First-principles data

GaN(0001) with 3/4 ML of F (1 ML = one per top-layer Ga atom), surface Ga atom (bonded to 3 N and 2 F; 1.8 Å below the surface's top heavy atom; one of 3 alike) by r²SCAN+rVV10 (remark: the slab has an unscreened polarization field) -> smallest bond length d(Ga–N) 1.92 Å, longest Ga–N bond 1.98 Å, internuclear distance of the gallium-fluorine bond 2.18 Å